SnInF5 in Immm, No. 71, under biaxial strain of +1.5% in the (001) plane; BEEF-vdW; theoretical direct band gap 2.800 eV
Hg2CdZnS4 in I-4, No. 82; PBEsol; formation energy -0.5 eV/atom